## hexagonal La2O3, Hf_La–Hf_La center, charge +1, spin 1/2, about C1 symmetry, nucleus: La with 7 O at 2.38 to 3.04 Å, 3.48 Å from the atom with the most spin, mean of 2 alike
r2SCAN on HSE06 geometries results
remark: this charge is never the stable one; the isotropic part lacks core polarization
isotropic ¹³⁹La hyperfine coupling a: 33.8 MHz
axial ¹³⁹La hyperfine coupling b (A∥ = a + 2b): 5.69 MHz